* RbNaOsF6 (P312): DFT-r2SCAN average net Bader charge per Rb atom 0.94 e, average net Bader charge per Na atom 0.91 e, average net Bader charge per Os atom 2.34 e, average net Bader charge per F atom -0.70 e
* Ag3UI2F6 (C2/m, monoclinic): r2SCAN+U average net Bader charge per Ag atom 0.50 e, average net Bader charge per U atom 3.14 e, average net Bader charge per I atom -0.25 e, average net Bader charge per F atom -0.69 e
* BaPdAuGa2 (P4/nmm, tetragonal): DFT-r2SCAN average net Bader charge per Ba atom 1.28 e, average net Bader charge per Pd atom -0.94 e, average net Bader charge per Au atom -0.82 e, average net Bader charge per Ga atom 0.24 e
* Sc2NiGa3 (Cm): DFT-r2SCAN average net Bader charge per Sc atom 1.53 e, average net Bader charge per Ni atom -0.97 e, average net Bader charge per Ga atom -0.70 e
* BiZnCl5 (C2/c, monoclinic): r2SCAN+rVV10 average net Bader charge per Bi atom 1.79 e, average net Bader charge per Zn atom 1.20 e, average net Bader charge per Cl atom -0.60 e
* BaAu2AsSe4 (I222, orthorhombic): r2SCAN+rVV10 average net Bader charge per Ba atom 1.51 e, average net Bader charge per Au atom -0.05 e, average net Bader charge per As atom 0.59 e, average net Bader charge per Se atom -0.50 e
* ScHfV2O6 (P1, triclinic): r2SCAN+U average net Bader charge per Sc atom 2.09 e, average net Bader charge per Hf atom 2.66 e, average net Bader charge per V atom 1.75 e, average net Bader charge per O atom -1.38 e
* Mg13Ga2 (P-1): DFT-r2SCAN average net Bader charge per Mg atom 0.52 e, average net Bader charge per Ga atom -3.40 e
* PtI3Br (Cc, monoclinic): r2SCAN+rVV10 average net Bader charge per Pt atom 0.18 e, average net Bader charge per I atom 0.05 e, average net Bader charge per Br atom -0.33 e
* C10H12ClN3O (P-1, triclinic): r2SCAN+rVV10 average net Bader charge per C atom 0.38 e, average net Bader charge per H atom 0.18 e, average net Bader charge per O atom -1.26 e, average net Bader charge per N atom -1.32 e, average net Bader charge per Cl atom -0.78 e
* La2PtZn4Ga3 (P-4m2, tetragonal): DFT-r2SCAN average net Bader charge per La atom 1.53 e, average net Bader charge per Pt atom -1.20 e, average net Bader charge per Zn atom -0.14 e, average net Bader charge per Ga atom -0.43 e
* Fr2PCl5 (I4mm, tetragonal): r2SCAN+rVV10 average net Bader charge per Fr atom 0.89 e, average net Bader charge per P atom 1.28 e, average net Bader charge per Cl atom -0.61 e
* Ti4CuGa (Cmmm, orthorhombic): DFT-r2SCAN average net Bader charge per Cu atom -1.12 e, average net Bader charge per Ga atom -1.32 e
* Sr3Cd8Ge4 (I4/mmm, tetragonal): DFT-r2SCAN average net Bader charge per Sr atom 1.41 e, average net Bader charge per Cd atom -0.09 e, average net Bader charge per Ge atom -0.88 e
* CoSb3 (Im-3): DFT-r2SCAN average net Bader charge per Co atom -0.24 e, average net Bader charge per Sb atom 0.08 e
* NaSr2SbBr8 (P2/m, monoclinic): r2SCAN+rVV10 average net Bader charge per Na atom 0.88 e, average net Bader charge per Sr atom 1.59 e, average net Bader charge per Sb atom 1.48 e, average net Bader charge per Br atom -0.69 e